DFT results

Crystal  Space group  System  experiment  Functional  Remark  Result
rhombohedral titanium tantalum carbide (TiTaC2)  No. 166  neutral O interstitial (O_i), 28-atom supercell, referenced to the pure elements  -  PBEsol  -  E_f 1.93 eV
rhombohedral ZnSiCS  No. 160  two-dimensional (2D) nanosheet, 1L  -  LDA  doubtful: it includes the strain energy of another functional's geometry  formation energy from the elements 0.32 eV per atom
ordered SnS1.5Se0.5  -  Ge-for-Sn substitution (GeSn) (next to 5 S and 1 Se) in a sheet, 1 out of 12  -  HSE06@PBE  -  calculated widest gap in the density of states around E_F 1.611 eV; calculated HOMO-LUMO gap 1.611 eV
lanthanum gallium oxide (LaGaO3)  -  film with its surfaces parallel to the (100) planes, roughly 8 angstroms thick  -  PBEsol+D3(BJ)  -  electron affinity χ 3.61 eV
Sc2PBr3  P4/mmm  neutral H interstitial, 24-atom cell, from the pure elements  -  PBE  -  E_f -0.94 eV
rhombohedral Ag-Li-Al-Sn compound AgLi5AlSn  No. 160  Pb-for-Ag substitution (PbAg), 1 out of 4  -  PBEsol  -  cell length a 4.611 Å; c-axis lattice parameter 22.53 Å; average of the 14 shortest interatomic distances from the doping site 3.098 Å; volume change per atom 2.909 %
rhombohedral TaSTe  No. 160  two-dimensional (2D) nanosheet, thickness of 2 layers  -  PBE+D3(BJ)  -  D(E) averaged from about 0.2 eV below to about 0.2 eV above E_F 0.990 states/eV per atom
cubic AlB3P4  No. 215  -  -  PET-OMat-S (machine-learned potential)  -  cell volume per atom 14.0 Å^3/atom
β-Si3N4  P63/m  S substituting for N (site 1 of 2), 1 in 16  -  PBEsol  doubtful: it includes the strain energy of another functional's geometry  energy of substitution 5.47 eV
tetragonal AlPO4(100) surface  No. 82  d_slab = 7.6 Å  -  PBEsol  -  ionization potential 8.43 eV
orthorhombic vanadium tin oxide (VSnO4)  No. 65  (100) face, d_slab = 6.5 Å  -  PW91  doubtful: it includes the strain energy of another functional's geometry  surface energy γ 0.63 J m⁻²
orthorhombic Cd3SSeTe(010) surface  No. 44  d_slab = 8.8 Å  -  HSE06@PBE  -  calculated E_g^dir 1.845 eV
Zr2CS MAX phase  -  N-for-C substitution (NC), 1 out of 8  -  r2SCAN  doubtful: it includes the strain energy of another functional's geometry  energy of substitution -1.20 eV
tetragonal ordered ZnTe0.5Se0.5  No. 115  -  -  PBE  -  ZnTe–ZnSe mixing energy (F-43m endmembers as reference) 21.99 meV per atom
monoclinic Ti-Mo-Al compound TiMoAl4(100) surface  No. 10  d_slab = 12.2 Å  -  PBE  -  surface energy γ 1.62 J m⁻²
anatase (TiO2)  -  (110) face, d_slab = 6.7 Å  TiO2 (anatase, I41/amd): mean surface energy 0.7 J/m²  r²SCAN+rVV10  -  surface energy γ 1.68 J m⁻²
monoclinic LaYTaNbO8  No. 5  -  -  r²SCAN+rVV10  doubtful: it includes the strain energy of another functional's geometry  LaYNb2O8–LaYTa2O8 mixing energy (C2 endmembers as reference) 0.413 meV per atom
monoclinic silver copper oxide (Ag3Cu5O4)  No. 8  neutral O-site vacancy (VO) (next to 4 Cu), 24-atom supercell, referenced to the pure elements  -  r2SCAN  doubtful: it includes the strain energy of another functional's geometry  E_f 2.65 eV
tungsten selenide (WSe2)  -  neutral Se-site vacancy (VSe) in a sheet, 36-atom supercell  -  PBEsol  -  ionization potential 5.17 eV
Ti3Si3N8  P-6  Al substituting for Ti, 1 in 6  -  LDA  doubtful  total magnetic moment per cell 0.000 Bohr magnetons; max. atomic spin moment m_s 0.000 Bohr magnetons
Zr2Fe  I4/mcm  (101) surface, 4.2 Å film  -  PBEsol  -  surface energy γ 1.88 J m⁻²
Ge4SSe2Te  -  two-dimensional (2D) nanosheet  -  HSE06@PBE  -  electron affinity χ 3.14 eV
trigonal Au-Zn-Ga compound AuZnGa  No. 157  -  -  r²SCAN+SOC  -  D(E) averaged from about 0.4 eV below to about 0.4 eV above E_F 0.272 states/eV per atom
delafossite PdCoO2  No. 166  Cu-for-Pd substitution (CuPd), doped with 25% copper  -  PBE  -  D(E) averaged from about 0.4 eV below to about 0.4 eV above E_F 0.310 states/eV per atom
rock-salt LiCl  Fm-3m  (001) surface, 15.4 Å film  -  HSE06@PBE  -  ionization potential 8.02 eV
trigonal Sn2GeSe6  No. 162  two-dimensional (2D) nanosheet, thickness of 2 layers  -  HSE06@PBE  -  calculated E_g^dir 1.128 eV
monoclinic indium gallium aluminum arsenide (InGa2Al2As5)  No. 8  neutral Al-site vacancy (VAl) (site 1 of 2), 30-atom supercell, referenced to the pure elements  -  MACE-MPA-0 (machine-learned potential)  -  E_f 3.25 eV
cubic ordered Sc0.25Al0.75N  No. 221  -  -  PBEsol  -  cell volume per atom 9.2 Å^3/atom
CdHgPCl  Pmm2  Te substituting for P, 12.5% Te  -  rev-vdW-DF2  -  cell length a 4.530 Å; unit cell dimension b 4.613 Å; c-axis lattice parameter 5.528 Å; average of the 4 shortest interatomic distances from the doping site 2.827 Å; volume change per atom 2.554 %
trigonal HfSSe  No. 156  two-dimensional (2D) nanosheet, thickness of 2 layers  -  PBE0@PBE  -  electron affinity χ 4.38 eV
Cd2AsI  R3m  -  -  PET-OMat-S (machine-learned potential)  -  Voigt–Reuss–Hill shear modulus 7.05 GPa; modulus of elasticity (Hill average) 18.58 GPa; elastic stiffness c11 53.04 GPa; elastic stiffness c12 25.51 GPa; elastic stiffness c13 5.55 GPa; elastic stiffness c33 14.34 GPa
trigonal Zr4Al2CN  No. 164  P-for-C substitution (PC), 1 out of 4  -  PBEsol  -  cell length a 3.297 Å; c-axis lattice parameter 14.35 Å; average of the 6 shortest interatomic distances from the doping site 2.427 Å; volume change per atom 2.028 %